Computed values

VSSe in P63mc, Cl substituting for S, 1 in 8 / PBE+D3(BJ) / unit cell dimension a 3.228 Å / unit-cell parameter c 11.88 Å / average distance from the dopant site to its 3 nearest neighbors 2.456 Å / relative change in volume per atom 1.758 %